Calculated properties

gittinsite (CaZrSi2O7), element: Ca by r2SCAN, harmonic → RMS displacement of Ca along one axis at 298 K (r2SCAN) 0.101 angstrom